First-principles data

Fe2Co3Pd3 (Pmmm) by MACE-MPA-0 (machine-learned potential) => atomic volume 13.2 Å^3/atom